formula & system & theory & remark & initial-state O 1s core-level shift (CLS) from the mean O binding energy in the defect-free film [eV] & initial-state O 1s core-level shift (CLS) from the same atom's binding energy in the pristine structure [eV] \\
\hline
a-InGaZnO4 at a low density of 5.24 g/cm³ & O atom (bonded to 4 In; 3.81 Å from the defect) at an O vacancy holding one H (charge -1; as H on metal; the missing O was bonded to 1 In and 2 Zn; nearest metals Zn at 1.9 Å, In at 2.4 Å, Zn at 2.8 Å, Ga at 3.2 Å and Ga at 3.4 Å) & DFT (r2SCAN) & not checked against measurements; a learned potential made the glass; metals trap two of the electrons, and in HSE06 such forms are almost never as stable as charge +1; without the cell's charged background, about 0.2 eV higher per unit of positive charge; with the core hole its sign may differ & 0.12 & 0.12 \\